Computed values

Task: estimate the rev-vdW-DF2 result for adsorbed Ni(CH₃N(CH₃)CH₂CHN(CH₃)CH₃) fragment on the Al-terminated (100) facet of NiAl.
Answer: closest Ni(ads)–Al(surf) contact 2.33 Å, d_min(Ni_ads-Ni_surf) 2.61 Å, closest N(ads)–Al(surf) contact 2.10 Å, closest C(ads)–Al(surf) contact 2.13 Å, longest carbon-nitrogen bond length in the adsorbate 1.55 Å and intramolecular C–C bond length of the adsorbed species 1.53 Å

Task: estimate the rev-vdW-DF2 result for Ni(CO)2 adsorbed on Al-terminated Ni2Al3(10-11).
Answer: closest Ni(ads)–Al(surf) contact 2.40 Å, Ni–C bond distance in the adsorbate 1.77 Å and C–O bond distance in the adsorbate 1.16 Å